electrode reaction [PtCl(OH)5]²⁻ + 2H⁺ + 2e⁻ ⇄ [PtCl(OH)3]²⁻ + 2H2O (aqueous) / r2SCAN-D4/SMD//B3LYP-D4 with 12 explicit outer waters (remark: the method's mean absolute error on like measurements is 0.30 V) / standard half-cell reduction potential versus SHE 0.62 V
a-Ga-Zn-O (cation ratio Ga:Zn = 2:1), Zn atom (bonded to 4 O at 1.88 to 2.37 Å), defect-free, quenched sample 5 / HSE06 on r2SCAN geometries (remark: such values missed their lab check; a learned potential made the glass) / ⁶⁷Zn NQCC (C_Q) 39.3 MHz